First-principles data

According to HSE06+D3(BJ), Au3Te6BrCl2 (P1) (remark: doubtful: it includes the strain energy of another functional's geometry) has an energy of mixing ΔE_mix (reference states: AuTe2Cl and AuTe2Br, both in space group Cm) of 1.823 meV atom⁻¹.
At the MACE-MPA-0 (machine-learned potential) level, Au3Te6Br2Cl (P1) (remark: doubtful: it includes the strain energy of another functional's geometry) shows an energy of mixing ΔE_mix (reference states: AuTe2Cl and AuTe2Br, both in space group Cm) of 0.342 meV atom⁻¹.